Q: What does DFT (LDA) give for orthorhombic ordered Ta$_{0.5}$Nb$_{0.5}$ (Pmm2, orthorhombic)?
A: The DOS within ~0.4 eV of E$_{F}$ is 1.415 states/eV per atom.

Task: estimate the DFT (r2SCAN) result for orthorhombic Cd$_{5}$SnSe$_{4}$Te$_{2}$ (Pmm2, orthorhombic).
Answer: DOS within ~0.4 eV of E$_{F}$ 0.236 states/eV per atom